DFT results

1. pristine Mo(110), C atom (in C3H7Si; bonded to 2 H, C and Si) of reacted Si(nPr)Cl3 (split into C3H7Si (on Mo) and 3 × Cl (on Mo)), coverage 0.89 per nm²: PBEsol ΔSCF on r2SCAN+rVV10 geometries (remark: its lab check passed, but had no case like this; other products may be lower) binding energy Eb of the carbon 1s level with respect to the Fermi energy after calibration to one experimental line 283.94 eV
2. amorphous Ga2O3, Ga atom (neighbours O at 1.82, 1.86 and 1.93 Å; nearest metal Ga at 2.78 Å; 1.76 Å from the defect) with the most spin in its sphere at an O vacancy (charge +1; the missing O was bonded to 2 Ga; nearest metals Ga at 1.8 Å, Ga at 1.9 Å, Ga at 2.6 Å, Ga at 3.6 Å and Ga at 3.6 Å): HSE06 on r2SCAN geometries (remark: a learned potential made the glass; the structure isn't a minimum in HSE06; this form is never the stable one in HSE06) s-like net spin within the atom's PAW radius 0.110 electrons, p component of the local spin magnetization in the PAW sphere 0.124 electrons, d-orbital spin population in the atom's PAW sphere 0.006 electrons
3. reaction [Fe(NH3)(H2O)5]²⁺ ⇌ [Fe(NH3)(OH)(H2O)3]⁺ + H2O + H⁺ in aqueous solution: PBE0-D3(BJ)/SMD//B3LYP-D4 with 12 explicit outer waters (remark: the same calculation in ωB97M-V/SMD missed its lab check; the method's mean absolute error on like measurements is 2.2 log units) acidity constant pK_a at 25 °C 5.9
4. yttrium-doped tetragonal ZrO2 (space group P42/nmc) with Y on 6.25% of its cation sites and compensating vacancies on 1.56% of its O sites, clamped to the polar phase's (111) plane at 0% biaxial strain, in its own lowest orientation, one quasi-random Zr30Y2O63 cell: DFT-r2SCAN (remark: the same calculation in r2SCAN+rVV10 missed its lab check) total energy difference with respect to the Pca2_1 ferroelectric film 5.5 meV per formula unit
5. AlMe3 adsorbed on bare anatase TiO2(001), coverage 0.78 per nm², intact: RPBE-D3//r2SCAN+rVV10 (remark: not checked against measurements; the real surface's reconstruction is left out; at best metastable, as a reacted form is lower in r2SCAN+rVV10; a bond of the surface opens) E(adsorbate/surface) − E(surface) − ½E(Al2Me6) -1.72 eV
6. dried amorphous SiO2 surface with strained, exposed Si and a free OH density of 1.4 nm⁻², Cl atom (bonded to B; one of 3 alike) of intact adsorbed BCl3, coverage 0.69 per nm²: r2SCAN ΔSCF on r2SCAN+rVV10 geometries (remark: not checked against measurements; one small patch, and a learned potential made the glass; the surface is metastable, as it has a lower form; at best metastable, as a reacted form is lower) chemical shift ΔEb of the chlorine 2p3/2 binding energy relative to chlorine bonded to boron in BCl3 vapour -2.11 eV, Cl 2p3/2 binding-energy shift excluding final-state relaxation, relative to Cl bound to B in gaseous BCl3 -1.16 eV, final-state term of ΔBE(Cl 2p3/2) vs. gas-phase BCl3 (reference Cl bonded to B) -0.95 eV
7. W(CH3)3* → W(CH3)2* + CH3* on W(110): rev-vdW-DF2 r(W···C) of the scissile bond in the transition structure 2.71 Å, TS imaginary mode frequency with a frozen slab (absolute value) 108 cm-1, net charge on the adsorbate at the saddle point (Bader partitioning) -0.58 e, zero-point energy correction to the forward activation energy -0.02 eV
8. wurtzite AlN with Sc on 25% of the cation sites, with the dopants filling whole columns along c, stress-free, Al36Sc12N48 cell, uniform polarization reversal through the layered hexagonal structure: r2SCAN+rVV10 V/N_cation at the transition state 21.23 Å³, axial ratio c/a at the transition state 1.266, calculated band-gap energy (at the transition state) 1.81 eV
9. Ge–Ge oxidation in GeH2(GeH3)–GeH3 (Ge cluster model) by CH3CO3H(aq), 3 further explicit waters, etchant at 1 mol/L, one-step oxidation: ωB97M-V/SMD//B3LYP-D4 (remark: this method missed its lab check; probably too high, as this functional overestimates saddles with a long O-O bond) electronic energy of the transition state relative to the separated reactants (2 Ge-O bonds form, Ge-Ge breaks and O-O breaks) 105.4 kJ/mol
10. amorphous In-Ga-Zn-O (In:Ga:Zn = 5:1:6), O atom (bonded to 2 In and 1 Zn; 1.93 Å from the defect) at interstitial H (charge -1; as a hydroxyl; nearest metals In at 2.6 Å, In at 2.7 Å, In at 2.7 Å, Zn at 2.8 Å and Ga at 2.9 Å): LAK on r2SCAN geometries (remark: such values missed their lab check; a learned potential made the glass; metals trap two of the electrons, and in HSE06 such forms are almost never as stable as charge +1; includes a lasting rearrangement of the glass) ¹⁷O quadrupole coupling constant (C_Q) 3.48 MHz
11. the reaction RuF2* + H* → RuF* + HF* on Ru(0001): harmonic transition-state theory on optB88-vdW//rev-vdW-DF2 (remark: the same calculation in rev-vdW-DF2 missed its lab check on barriers; a lower path, on which other bonds change too, may exist; a lower minimum than the products' lies just after the saddle) log10 kb (s⁻¹ per site, unit coverages) at 300 °C 6.6
12. shorted parallel-plate capacitor made of (0001)-oriented WZ Ga0.67Sc0.33N and (111)-oriented, titanium-terminated TiN electrodes, 8 cation planes thick, ordered alloy with zigzag chains of the rarer cation, rock-salt TiN strained to fit the film, single domain, at the interface that the polarization points away from: r2SCAN+rVV10 (remark: not checked against measurements; an interface reacted) number of contacts per unit area between film N and electrode Ti atoms 31.7 per nm², closest N(film)···Ti(electrode) contact 1.99 Å, average N–Ti contact length (N in the film, Ti in the electrode) 2.09 Å, number of contacts per unit area between film Ga and electrode Ti atoms 14.1 per nm², closest Ga(film)···Ti(electrode) contact 2.55 Å, average Ga–Ti contact length (Ga in the film, Ti in the electrode) 2.83 Å
13. gas-phase DI channel e⁻ + SeF2 → 2e⁻ + SeF⁺ + F: ωB97M-V//ωB97X-D3(BJ) (remark: not checked against measurements) thermochemical onset at 0 K 13.34 eV
14. amorphous InGaZnO4 of low density (5.53 g/cm³), In atom (bonded to 5 O; 3.83 Å from the defect) at an O vacancy holding two H (charge 0; as two H on metals; the missing O was bonded to 1 Ga and 2 Zn; nearest metals Zn at 1.7 Å, Ga at 2.2 Å, Zn at 2.6 Å, Zn at 3.3 Å and Ga at 3.7 Å): HSE06 on r2SCAN geometries (remark: such values missed their lab check, which had only other elements; a learned potential made the glass; includes a lasting rearrangement of the glass) indium-115 quadrupolar coupling C_Q 189 MHz
15. gas-phase dissociative ionization e⁻ + InMe3(SMe2) → InMe2(SMe2)⁺ + CH3 + 2 e⁻: r2SCAN-D4//ωB97X-D3(BJ) (remark: not checked against measurements) thermochemical onset at 0 K 7.60 eV
16. O-site vacancy in amorphous quaternary In–Ga–Zn–O, In:Ga:Zn = 2:1:3, 162-atom sample no. 7, Fermi level at the conduction band minimum, against ½O2: DFT-r2SCAN (remark: a learned potential made the glass; not checked against measurements) minimum formation energy among the sites for charge +2 1.85 eV, minimum formation energy among the sites for charge 0 2.82 eV
17. amorphous In-Ga-Zn-O (In:Ga:Zn = 2:3:1), O atom (bonded to 1 In and 2 Ga at 1.81 to 2.13 Å), defect-free, quenched sample 1: LAK on r2SCAN geometries (remark: such values missed their lab check; a learned potential made the glass) ¹⁷O quadrupole coupling constant (C_Q) 4.83 MHz
18. 6-cation-layer free-standing (0001) slab of hexagonal wurtzite GaN (P63mc), 2×2 cell, with 3 × (OH⁻ added on the positive face and H⁺ added on the negative face) per 35 Å² cell: r2SCAN+rVV10 (remark: not checked against measurements) Δd_1,2/d_bulk (cation layers counted from the positive-polarization face) -0.2 %, Δd_2,3/d_bulk (cation layers counted from the positive-polarization face) -0.1 %, Δd_3,4/d_bulk (cation layers counted from the positive-polarization face) -0.1 %, Δd_4,5/d_bulk (cation layers counted from the positive-polarization face) 0.0 %, Δd_5,6/d_bulk (cation layers counted from the positive-polarization face) 0.2 %
19. a 4-layer stack of MoSe2 in AbA BcB AbA BcB stacking, sites lettered from the bottom, anions in capitals: rev-vdW-DF2 (remark: not checked against measurements) ⟨φ⟩_2 − ⟨φ⟩_1 (layer averages of the electrostatic potential at the atoms, numbered from the lowest layer) -40.8 mV, ⟨φ⟩_3 − ⟨φ⟩_2 (layer averages of the electrostatic potential at the atoms, numbered from the lowest layer) 49.8 mV, ⟨φ⟩_4 − ⟨φ⟩_3 (layer averages of the electrostatic potential at the atoms, numbered from the lowest layer) -61.4 mV
20. clean InP(001)-2×4 with mixed dimers, neutral As atom on P's site, 2.77 nm² cell: HSE06-D3(BJ)//r2SCAN+rVV10 (remark: r2SCAN+rVV10 missed its lab check) segregation energy from the seventh atomic layer to the top atomic layer (negative if favourable) -0.24 eV, segregation energy from the seventh atomic layer to the third atomic layer (negative if favourable) -0.10 eV, segregation energy from the seventh atomic layer to the fifth atomic layer (negative if favourable) -0.04 eV
21. B-niobium pentoxide, ruthenium incorporated on the niobium sublattice (Ru_Nb): G₀W₀@r2SCAN + r2SCAN relaxation energies (remark: less sure for a partly filled d or f shell; a charge may not be stable; the host's gap is unsure; not converged with the cell's size; not checked against measurements) (2+/3+) charge transition level above the VBM 0.73 eV
22. Pca2_1 Hf0.5Zr0.5O2:(Y,Ge) with 6.25% Y and 3.12% Ge on the cation sublattice and 1.56% charge-compensating V_O on the O sublattice, stress-free, one quasi-random Zr15Hf14Y2GeO63 cell, uniform polarization reversal with the polar and spacer layers swapping roles: r2SCAN+rVV10 (remark: not checked against measurements) energy barrier for polarization reversal 39.5 meV per formula unit, ΔE(reversed − initial), same dopant site occupancy 22.6 meV per formula unit, Psp (half the switching charge along c) 45.8 μC/cm2
23. diamond cubic silicon (Fd-3m), substitutional gold atom adjacent to a substitutional tellurium atom (Au_Si–Te_Si), net spin 2 μB at charge +1 and 1 μB at charge 0: DD-r2SCAN (remark: the spin is unsure) (0/1+) charge transition level above the VBM 0.47 eV, (0/1+) charge transition level below the CBM 0.68 eV
24. single Ti atom adsorbed on Cu(110): r2SCAN+rVV10 (remark: the adatom is metastable, as it's lower once it enters or rearranges the surface) energy change on swapping places with a surface atom -0.234 eV
25. clean RuAl(110), surface Ru atom (bonded to 6 Al and 4 Ru, and to C and Si of the adsorbate; 0.3 Å above the adsorbate-free surface's top heavy atom) beside reacted SiMe3(NHSiMe3) (split into C5H16NSi2 (on Ru) and CH3 (on Ru)), coverage 1.00 per nm²: r2SCAN on r2SCAN+rVV10 geometries (remark: other products may be lower) net Bader charge of the ruthenium atom in the ground state -1.46 e, QTAIM charge of Ru in the presence of the core hole, including the hole's charge -1.40 e
26. gaseous W(OB(OSiH3)2)Cl4: ωB97M-V//ωB97X-D3(BJ) ground-state multiplicity 2
27. cubic RhAl (rhodium aluminide) (Pm-3m), free-standing (110) nanofilm (thickness 0.63 nm), 3 atomic layers, with 8 H atoms/nm² adsorbed in an ordered layer on the top face, 300 K, current along [1-10]: PBEsol on rescaled r2SCAN geometries (remark: not checked against measurements) ballistic conductance per unit width for a Fermi level shift of -0.2 eV 4.89 G₀/nm, ballistic conductance per unit width for a Fermi level shift of -0.1 eV 5.27 G₀/nm, ballistic conductance per unit width for a Fermi level shift of +0.1 eV 4.55 G₀/nm, ballistic conductance per unit width for a Fermi level shift of +0.2 eV 4.17 G₀/nm
28. one Al atom filling a single Co vacancy 0.1 Å beneath the Co/Si-terminated (100) facet of CoSi: rev-vdW-DF2 (remark: this method missed its lab check on pure metals) segregation energy ΔE_seg referenced to a like site 4.3 Å beneath the surface (negative values favour this site) -1.33 eV
29. wurtzite ZnO with Sc on 4.17% of the cation sites and compensating vacancies on 2.08% of the cation sites, stress-free, one quasi-random Zn45Sc2O48 cell, single domain: r2SCAN+rVV10 (remark: not checked against measurements) C11 196 GPa, C12 125 GPa, C13 105 GPa, C33 170 GPa, C44 36 GPa
30. gaseous AlMe(NMe2)2, name: bis(dimethylamido)(methyl)aluminium: ωB97M-V//ωB97X-D3(BJ) (remark: not checked against measurements; the ion is at best metastable) electron affinity (adiabatic) -0.35 eV, anion vertical detachment energy 0.54 eV
31. neutral Mn atom interacting with a neutral Co atom in vacuum, lowest electronic state found, the interaction energy over the bare nuclei's repulsion: scalar-relativistic r2SCAN (remark: not checked against measurements; r2SCAN's free Co atom has a configuration that isn't the lowest in CCSD(T)) screening function at an interatomic distance of 0.8 Å 0.0143, screening function at an interatomic distance of 0.9 Å 0.00939, screening function at an interatomic distance of 1 Å 0.00601, screening function at an interatomic distance of 1.1 Å 0.00376, screening function at an interatomic distance of 1.2 Å 0.00234, screening function at an interatomic distance of 1.3 Å 0.00148
32. alpha-alumina, magnesium incorporated on the aluminum sublattice adjacent to the hydrogen interstitial (Mg_Al–H_i), charge +2, C1 symmetry, local vibrational mode: the 2nd highest of 3, a bend or wag of H across its bond to O: HSE06 at r2SCAN's lattice mode frequency (harmonic) 1262 cm-1